First-principles data

With revPBE, we obtain for the (010) surface of Y3AlO6 (Cm, No. 8) (d_slab = 5.2 Å) an ionization energy of 4.37 eV.